ordered Mg₀.₂₅Zn₀.₇₅Se in #215, P at the Mg position, ordered alloy | r2SCAN | number of unpaired electrons in the +3 charge state: 0.0 | number of unpaired electrons in the +2 charge state: 1 | number of unpaired electrons in the +1 charge state: 0.0 | number of unpaired electrons in the 0 charge state: 1 | number of unpaired electrons in the -1 charge state: 0.0 | on-site magnetic moment of P in the +2 charge state, integrated over the PAW sphere: 0.12 Bohr magnetons
m-HfO₂, Si at the Hf position neighboring Ti at the Hf position, charge 0, atom: O with 1 Si at 1.69 Å and 2 Hf at 2.31 to 2.37 Å, 1.7 Å from the defect | PBEsol ΔSCF on r2SCAN geometries (remark: such values missed their lab check) | O 1s BE shift referenced to the same crystallographic site in the pristine host: 0.15 eV | ΔEB(O 1s) relative to the perfect-crystal O site average: 0.39 eV
Hf in P63/mmc, Bi migration by the vacancy mechanism, on Hf's site, paired with a vacancy of Hf | RPBE on r2SCAN geometries (remark: not checked against measurements) | barrier to migration parallel to the (001) plane: 0.83 eV | Em (3D), upper bound: 1.06 eV | highest saddle-point energy for solute jumps, relative to the most stable solute–vacancy pair: 0.78 eV | solute–vacancy binding energy (positive = attractive): 0.34 eV
NiSi in Pnma, C trapped at a vacancy of Si, C next to 5 Ni, including the vacancy's formation, C taken from diamond, removed Si referred to the pure element | r2SCAN+rVV10 on rescaled r2SCAN geometries (remark: not checked against measurements) | E_sol (no ZPE): 3.37 eV